Calculated properties

crystal	symmetry	case	theory	remark	result
V_Ga + 2H complex near the amorphous SiO2/amorphous InGaZnO4 interface	-	within non-crystalline InGaZnO4, 2.6 Å from interface no. 1	r2SCAN meta-GGA	one site in one model; includes a wider rearrangement of the stack; not checked against measurements	reaction energy for defect passivation using H2 molecules as source or sink of atoms, Fermi level at the middle of the amorphous InGaZnO4 band gap (exothermic negative) -5.02 eV
Mo3Si	Pm-3n, cubic	-	PBEsol + non-self-consistent spin-orbit coupling on rescaled r2SCAN geometries	not checked against measurements	bulk Sharvin conductance per unit area in the [010] direction at 300 K 0.805 ×10¹⁵ S/m²
O at the (11-24)[1-100] symmetric tilt grain boundary in hcp Ru	-	GB solute coverage = 1.55 atoms nm⁻²	RPBE	the same calculation in r2SCAN missed its lab check	minimum segregation energy over all sites, relative to the most stable bulk Ru site (negative if bound) -1.83 eV
amorphous InGaZnO4	-	O atom (neighbours Ga at 1.89 Å (which has 4 O), Ga at 1.91 Å (4 O), Zn at 2.08 Å (4 O), Zn at 2.14 Å (4 O); 2.8 Å from the defect) at an O vacancy (charge 0; the missing O was bonded to 2 Ga and 1 Zn; nearest metals Ga at 1.3 Å, Zn at 1.9 Å, Ga at 2.5 Å, Ga at 3.1 Å and Zn at 3.4 Å), 1 eV broadening, energy scale calibrated to ZnO's measured peak	LAK with a full core hole on r2SCAN geometries	not checked against measurements; a learned potential made the glass	oxygen K-edge photoabsorption cross section at peak 1 of 2 1.33 Mb; O K-edge XAS intensity at the top of peak 2 of 2 (as a cross section) 0.44 Mb
additional copper atom in the amorphous ZnSnO3 matrix	-	q = +2 e, averaged over the simulation cells	HSE06 on r2SCAN geometries	not checked against measurements; a learned potential made the glass	activation barrier for moving 10 Å from the ground-state site 1.90 eV
the Al vacancy on Sc-terminated CsCl-type ScAl(111)	-	ideal cut, lowest-energy termination	RPBE	the same calculation in r2SCAN missed its lab check on pure metals' adatoms; this ideal face wouldn't be stable in equilibrium	diffusion barrier Em 1.42 eV; sum of formation and migration energies for diffusion, stoichiometric composition at 300 °C 2.45 eV
*C2H6 → *C2H5 + *H over Mo(110)	-	-	RPBE//rev-vdW-DF2	the reactant is unbound in this method, so this means little	transition-state energy relative to the adsorbed reactant 0.91 eV
orthorhombic Pca2₁ HfO2	-	+2% biaxial strain in the (101) plane of the film	r2SCAN+rVV10	-	average effective coordination number of Hf 6.7; mean bond distance of Hf to its bonded neighbours 2.143 Å; average effective coordination number of O 3.4; mean bond distance of O to its bonded neighbours 2.143 Å
indium gallium oxide (amorphous, 1 In per 5 Ga)	-	O atom (bonded to 3 Ga at 1.85 to 1.96 Å), quenched, defect-free, sample ID 2	r2SCAN with semicore states	such values missed their lab check; a learned potential made the glass	electric quadrupole coupling constant C_Q of the O-17 nucleus 3.97 MHz
amorphous-phase GaF3	-	reaction Ga(CH3)2* + F* → Ga vacancy + GaF(CH3)2(g) at a top Ga atom (originally bonded to 5 F), surface area of 1.39 nm² per cell	ωB97M-V//r2SCAN+rVV10	not checked against measurements; a state may be metastable; one site of one small amorphous model	energy cost of releasing the etch product from the surface into the gas phase 2.20 eV
gaseous HfCl3(OMe)	-	name: trichloro(methoxo)hafnium	ωB97M-V//ωB97X-D3(BJ)	not checked against measurements	vertical IE 11.33 eV; IP_ad 10.61 eV; adiabatic electron affinity (AEA) 0.62 eV; VDE of the anion 2.09 eV
bixbyite Y2O3	-	Al substitutional on Y (AlY), 8a site, CN = 6 (O), d_avg = 2.28 Å	r2SCAN meta-GGA	this charge state isn't settled	closest aluminum–oxygen distance, charge state -1 1.95 Å; Al off-site displacement, q = -1 0.03 Å